First-principles data

1. Sn4S5Te3 in P3m1, Sb atom occupying a S lattice site (site 4 of 5), on 1 of 15 sublattice sites: r²SCAN+D3(BJ) density of states within about 0.4 eV of the Fermi energy 0.318 states/eV per atom
2. NiO2F in C2221, neutral F vacancy, 32-atom cell: r2SCAN density of states within about 0.4 eV of the Fermi energy 0.201 states/eV per atom, spin polarization near the Fermi level 93.59 %, total magnetic moment per cell 9 μB, maximum local spin moment 1.393 μB